DFT results

crystal  symmetry  system  method  remark  result
MoW4NbC6  No. 187  neutral molybdenum-on-tungsten antisite defect (MoW) (site 1 of 2), 48 atoms per supercell  SG4  -  density of states N(E) averaged over approximately EF ± 0.4 eV 0.287 states/eV per atom
V7Pt  Im-3m  Ni substituting for Pt, 1 in 4  GGA-PBEsol  -  density of states N(E) averaged over approximately EF ± 0.4 eV 1.202 states/eV per atom
ZnSc6Sb2  No. 189  neutral zinc-on-antimony antisite defect (ZnSb), 27 atoms per supercell  r²SCAN  -  density of states N(E) averaged over approximately EF ± 0.4 eV 1.222 states/eV per atom
Zr3Ta3Al2C4  P3m1  -  OFR2  -  density of states N(E) averaged over approximately EF ± 0.4 eV 0.321 states/eV per atom
Nb10Ta5ScC8  No. 8  distant dopant pair  r2SCAN-L  -  density of states N(E) averaged over approximately EF ± 0.4 eV 0.479 states/eV per atom
InPt3La2Si4  No. 115  neutral platinum vacancy (VPt) (5-fold site), 30 atoms per supercell  HSE06  -  density of states N(E) averaged over approximately EF ± 0.4 eV 0.282 states/eV per atom
In8Ag4Sr  No. 12  -  GGA-PBEsol  -  density of states N(E) averaged over approximately EF ± 0.4 eV 0.327 states/eV per atom
Co4NiAg3  Pmm2  Fe substituting for Ni, 1 in 4  GGA-PBEsol  -  density of states N(E) averaged over approximately EF ± 0.4 eV 1.077 states/eV per atom; spin polarisation in the vicinity of the Fermi level -69.96 %; total spin moment per cell 31.72 μB; largest single-site spin moment (m_max) 2.712 μB
ZrCu4Al8  Immm  neutral Al vacancy (site 3 of 4), 26-atom cell  HSE06  -  density of states N(E) averaged over approximately EF ± 0.4 eV 0.227 states/eV per atom
In4Rh3  No. 166  neutral indium vacancy (VIn) (7-fold site), 28 atoms per supercell  r²SCAN  -  density of states N(E) averaged over approximately EF ± 0.4 eV 0.507 states/eV per atom
FeCa2N2  No. 12  substitutional phosphorus on the nitrogen site (PN) (next to 2 Fe), 1 of 12 replaced  GGA-PBEsol  not the ground state  density of states N(E) averaged over approximately EF ± 0.4 eV 0.379 states/eV per atom; spin polarisation in the vicinity of the Fermi level -4.37 %; total spin moment per cell 11.59 μB; largest single-site spin moment (m_max) 1.450 μB
CsF2  No. 139  substitutional potassium on the cesium site (KCs), 12.5% K doping  r2SCAN+D3(BJ)  -  density of states N(E) averaged over approximately EF ± 0.4 eV 0.531 states/eV per atom
InAl17Cu9Ag9  No. 160  -  GGA-PBEsol  -  density of states N(E) averaged over approximately EF ± 0.4 eV 0.304 states/eV per atom
NbPbO3  No. 221  -  LDA  -  density of states N(E) averaged over approximately EF ± 0.4 eV 0.366 states/eV per atom
Pt2WMg  No. 123  -  GGA-PBEsol  -  density of states N(E) averaged over approximately EF ± 0.4 eV 0.491 states/eV per atom
RuRh4  C2/m  -  HISS  -  density of states N(E) averaged over approximately EF ± 0.4 eV 0.809 states/eV per atom
Cu5Si2S7  No. 1  substitutional cadmium on the copper site (CdCu) (site 3 of 3), 1 of 10 replaced  HSE06  -  density of states N(E) averaged over approximately EF ± 0.4 eV 0.283 states/eV per atom
Ti3CrCN3  R3m  Sn substituting for Ti (site 1 of 3), 8.33% Sn  WC  -  density of states N(E) averaged over approximately EF ± 0.4 eV 0.337 states/eV per atom; spin polarisation in the vicinity of the Fermi level -4.85 %; total spin moment per cell 8.558 μB; largest single-site spin moment (m_max) 2.183 μB
CrGeO4  No. 109  -  r²SCAN  -  density of states N(E) averaged over approximately EF ± 0.4 eV 0.159 states/eV per atom; spin polarisation in the vicinity of the Fermi level 99.05 %; modulus of rigidity (Hill average) 138.9 GPa; VRH-averaged elastic modulus E 353.8 GPa; elastic tensor component C11 528.5 GPa; elastic tensor component C12 38.44 GPa
PtTi3  No. 223  substitutional lutetium on the platinum site (LuPt), 1 of 8 replaced  rev-vdW-DF2  -  density of states N(E) averaged over approximately EF ± 0.4 eV 1.251 states/eV per atom
Cu2Pd5Sb  No. 69  -  r²SCAN  -  density of states N(E) averaged over approximately EF ± 0.4 eV 0.480 states/eV per atom
Sn2Ni4Sr  No. 140  -  HSE06  -  density of states N(E) averaged over approximately EF ± 0.4 eV 0.450 states/eV per atom
Al7In6  No. 166  -  HSE06  -  density of states N(E) averaged over approximately EF ± 0.4 eV 0.350 states/eV per atom
MnCrAs  No. 129  substitutional iron on the manganese site (FeMn), 1 of 8 replaced  HSE06  -  density of states N(E) averaged over approximately EF ± 0.4 eV 0.084 states/eV per atom; spin polarisation in the vicinity of the Fermi level 17.18 %; total spin moment per cell 1.002 μB; largest single-site spin moment (m_max) 4.432 μB
Sc6Se5  No. 12  -  r2SCAN+rVV10  -  density of states N(E) averaged over approximately EF ± 0.4 eV 0.613 states/eV per atom
WNb2HfSi2  No. 42  -  r2SCAN+D3(BJ)-ATM  -  density of states N(E) averaged over approximately EF ± 0.4 eV 0.611 states/eV per atom
Nb14WFe  P4/mmm  -  r²SCAN  -  density of states N(E) averaged over approximately EF ± 0.4 eV 1.112 states/eV per atom
Ni2YbSi2  No. 69  -  r²SCAN  -  density of states N(E) averaged over approximately EF ± 0.4 eV 0.574 states/eV per atom
MoMnInScO6  No. 146  -  OFR2  -  density of states N(E) averaged over approximately EF ± 0.4 eV 0.290 states/eV per atom; spin polarisation in the vicinity of the Fermi level 98.60 %; largest single-site spin moment (m_max) 4.303 μB
AlSc2Y  No. 123  substitutional lanthanum on the yttrium site (LaY), 1 of 8 replaced  HSE06  -  density of states N(E) averaged over approximately EF ± 0.4 eV 1.009 states/eV per atom
CaAuAl4Ge2  R-3m  neutral Ge-on-Au antisite, 32-atom cell  r²SCAN  -  density of states N(E) averaged over approximately EF ± 0.4 eV 0.129 states/eV per atom
Ir2CaSiGe  No. 107  neutral silicon-on-germanium antisite defect (SiGe), 25 atoms per supercell  MS1  -  density of states N(E) averaged over approximately EF ± 0.4 eV 0.289 states/eV per atom